Simulation summary

* adsorbate-free anatase TiO2(101), ordered monolayer of the thiol C6H6S (R-SH → RS* + H*, R = phenyl, H* on a surface anion), 5.17 molecules per nm², 2 per cell: rev-vdW-DF2 (remark: this kind of calculation missed its lab check; such tilts were far too large) mean tilt angle θ of the tails relative to the surface normal 17 deg
* adsorbate-free Cu(111) surface, ordered monolayer of the alcohol C12H26O (R-OH → RO* + ½ H2, R = dodecyl), 5.21 molecules per nm², 2 per cell: rev-vdW-DF2 (remark: this kind of calculation missed its lab check; such tilts were far too large) mean tilt angle θ of the tails relative to the surface normal 27 deg
* bare TiN(100), ordered monolayer of the carboxylic acid C5H10O2 (R-COOH → RCOO* + ½ H2, R = butyl), 3.2 molecules per nm², 2 per cell: rev-vdW-DF2 (remark: this kind of calculation missed its lab check; such tilts were far too large) mean tilt angle θ of the tails relative to the surface normal 88.5 deg
* bare α-Al2O3(0001) slab, ordered monolayer of the sulfonic acid C6H6O3S (R-SO3H → RSO3* + H*, R = phenyl, H* on a surface anion), 5.11 molecules per nm², 2 per cell: rev-vdW-DF2 (remark: this kind of calculation missed its lab check; such tilts were far too large; includes a rearrangement of the surface) mean tilt angle θ of the tails relative to the surface normal 2 deg
* adsorbate-free Au(111) surface, ordered monolayer of the phosphonic acid C12H27O3P (R-PO(OH)2 → RPO3* + H2, R = dodecyl), 3.92 molecules per nm², 2 per cell: rev-vdW-DF2 (remark: this kind of calculation missed its lab check; such tilts were far too large; without the herringbone reconstruction) mean tilt angle θ of the tails relative to the surface normal 45 deg
* α-quartz SiO2(0001) with 9.7 geminal silanols per nm², ordered monolayer of the aminosilane C12H29NSi (O-H* + R-SiMe2(NMe2) → O-SiMe2R* + HNMe2, R = octyl), 1.95 molecules per nm², 2 per cell: rev-vdW-DF2 (remark: this kind of calculation missed its lab check; such tilts were far too large) mean tilt angle θ of the tails relative to the surface normal 64.5 deg
* adsorbate-free Ta(110) surface, ordered monolayer of the thiol C6H6S (R-SH → RS* + ½ H2, R = phenyl), 5.21 molecules per nm², 2 per cell: rev-vdW-DF2 (remark: this kind of calculation missed its lab check; such tilts were far too large) mean tilt angle θ of the tails relative to the surface normal 12.5 deg
* adsorbate-free W(110) surface, ordered monolayer of the alkyne C8H6 (R-C≡CH → RCC* + ½ H2, R = phenyl), 4.72 molecules per nm², 2 per cell: rev-vdW-DF2 (remark: this kind of calculation missed its lab check; such tilts were far too large) mean tilt angle θ of the tails relative to the surface normal 10 deg
* H-terminated Si(100)-(2×1) (one H per dimer atom), ordered monolayer of the alkene C8H8 (Si-H* + R-CH=CH2 → Si-CH2CH2R*, R = phenyl), 3.38 molecules per nm², 2 per cell: rev-vdW-DF2 (remark: this kind of calculation missed its lab check; such tilts were far too large) mean tilt angle θ of the tails relative to the surface normal 23.5 deg
* bare Cu2O(111) surface, ordered monolayer of the thiol C4H10S (R-SH → RS* + H*, R = butyl, H* on a surface anion), 4.84 molecules per nm², 3 per cell: rev-vdW-DF2 (remark: this kind of calculation missed its lab check; such tilts were far too large; a non-stoichiometric surface may be more stable; the molecules pull a cation off the surface, and may etch it) mean tilt angle θ of the tails relative to the surface normal 24 deg
* bare m-HfO2(001) surface, ordered monolayer of the sulfonic acid C18H38O3S (R-SO3H → RSO3* + H*, R = octadecyl, H* on a surface anion), 2.53 molecules per nm², 2 per cell: rev-vdW-DF2 (remark: this kind of calculation missed its lab check; such tilts were far too large; includes a rearrangement of the surface) mean tilt angle θ of the tails relative to the surface normal 62 deg
* bare Mo(110), ordered monolayer of the amine C12H27N (R-NH2 → RNH2*, R = dodecyl), 4.09 molecules per nm², 2 per cell: rev-vdW-DF2 (remark: this kind of calculation missed its lab check; such tilts were far too large) mean tilt angle θ of the tails relative to the surface normal 46 deg
* bare monoclinic ZrO2(-111), ordered monolayer of the carboxylic acid C19H38O2 (R-COOH → RCOO* + H*, R = octadecyl, H* on a surface anion), 4.51 molecules per nm², 2 per cell: rev-vdW-DF2 (remark: this kind of calculation missed its lab check; such tilts were far too large) mean tilt angle θ of the tails relative to the surface normal 42 deg
* adsorbate-free Ag(111) surface, ordered monolayer of the carboxylic acid C13H26O2 (R-COOH → RCOO* + ½ H2, R = dodecyl), 3.97 molecules per nm², 2 per cell: rev-vdW-DF2 (remark: this kind of calculation missed its lab check; such tilts were far too large) mean tilt angle θ of the tails relative to the surface normal 46 deg
* adsorbate-free Ru(0001) surface, ordered monolayer of the carboxylic acid C13H23F3O2 (R-COOH → RCOO* + ½ H2, R = 12,12,12-trifluorododecyl), 4.54 molecules per nm², 2 per cell: rev-vdW-DF2 (remark: this kind of calculation missed its lab check; such tilts were far too large) mean tilt angle θ of the tails relative to the surface normal 37.5 deg